Simulation summary

According to HSE, Li₄Sm₃TbTe₈ (space group R3̄m, rhombohedral) (remark: 4f levels left out) has a computed band-gap energy (incl. SOC) of 1.13 eV.

According to HSE, Ca₃Ag₃SbAs₂ (space group P6̄2m, hexagonal) has a computed band-gap energy (incl. SOC) of 0.06 eV.

At the r²SCAN level, La₃Al₄Sn₂ (space group P6̄2m, hexagonal) shows a computed band-gap energy (incl. SOC) of 0.00 eV.

According to r²SCAN, RhCu₄Au₃ (space group I4/mmm, tetragonal) has a computed band-gap energy (incl. SOC) of 0.00 eV.

According to r²SCAN, HfPt₅Au₂ (space group I4/mmm, tetragonal) has a computed band-gap energy (incl. SOC) of 0.00 eV.

According to r²SCAN, ordered Hf₀.₅Ti₀.₅Cu₂ (space group Cmmm, orthorhombic) has a computed band-gap energy (incl. SOC) of 0.00 eV.

At the r2SCAN+rVV10 level, Sr₈InBi₅ (space group I4̄, tetragonal) shows a computed band-gap energy (incl. SOC) of 0.00 eV.

At the r²SCAN level, Hf₄BiSbAs₂ (space group P6̄m2, hexagonal) shows a computed band-gap energy (incl. SOC) of 0.00 eV.

At the r²SCAN level, Pd2Au3Al2 (space group C2/m) shows a computed band-gap energy (incl. SOC) of 0.00 eV.

At the HSE level, PdBiSb (space group F4̄3m, cubic) shows a computed band-gap energy (incl. SOC) of 0.00 eV.

At the r2SCAN+U level, Li4Fe2WTeO12 (space group P1) shows a computed band-gap energy (incl. SOC) of 0.50 eV.

According to r²SCAN, Sr4IrAg (space group C2/c) has a computed band-gap energy (incl. SOC) of 0.00 eV.

At the r²SCAN level, Mg₂Pd₃Pt₃ (space group Pmmm, orthorhombic) shows a computed band-gap energy (incl. SOC) of 0.00 eV.

At the r²SCAN level, Y6P3TeSe2 (space group C2/m) shows a computed band-gap energy (incl. SOC) of 0.00 eV.

According to r2SCAN+U, CrTaO₅ (space group Pnma, orthorhombic) has a computed band-gap energy (incl. SOC) of 0.00 eV.

At the r²SCAN level, RuIrZnGa (space group F-43m) shows a computed band-gap energy (incl. SOC) of 0.00 eV.

At the r²SCAN level, HfNbAg (space group P4/nmm, tetragonal) shows a computed band-gap energy (incl. SOC) of 0.00 eV.

At the r²SCAN level, HfRhAl (space group Pnma, orthorhombic) shows a computed band-gap energy (incl. SOC) of 0.00 eV.

At the HSE level, Ca₅SnBr₁₂ (space group C2/m, monoclinic) shows a computed band-gap energy (incl. SOC) of 4.08 eV.

At the HSE level, Ag₃CuIn₄Te₈ (space group P4̄, tetragonal) shows a computed band-gap energy (incl. SOC) of 0.73 eV.

According to HSE, LaAuZnAs₂ (space group P3m1, trigonal) has a computed band-gap energy (incl. SOC) of 0.00 eV.

According to HSE, BiInTe2 (space group R-3m) has a computed band-gap energy (incl. SOC) of 0.15 eV.

According to HSE, La₄SnAs₂Te (space group P2/m, monoclinic) has a computed band-gap energy (incl. SOC) of 0.00 eV.

According to r²SCAN, Pd₂CuAu₂ (space group C2/m, monoclinic) has a computed band-gap energy (incl. SOC) of 0.00 eV.

At the r2SCAN+U level, TlNiRu₂O₈ (space group C2/m, monoclinic) shows a computed band-gap energy (incl. SOC) of 0.00 eV.

According to r2SCAN+rVV10, Ta₅S₈ (space group P312, trigonal) has a computed band-gap energy (incl. SOC) of 0.00 eV.

At the r2SCAN+U level, Sr₄CoIr₃O₁₂ (space group P1̄, triclinic) shows a computed band-gap energy (incl. SOC) of 0.00 eV.

According to r²SCAN, TbPtGe (space group Pnma, orthorhombic) (remark: 4f levels left out) has a computed band-gap energy (incl. SOC) of 0.00 eV.

According to r²SCAN, RhPtCu (space group P3m1, trigonal) has a computed band-gap energy (incl. SOC) of 0.00 eV.

At the r²SCAN level, ordered Hf₀.₅Ti₀.₅Rh (space group P4/mmm, tetragonal) shows a computed band-gap energy (incl. SOC) of 0.00 eV.

According to r²SCAN, Ti2TaW6 (space group C2/m) has a computed band-gap energy (incl. SOC) of 0.00 eV.

According to r²SCAN, Y2NiIr3Ge4 (space group P-4m2) has a computed band-gap energy (incl. SOC) of 0.00 eV.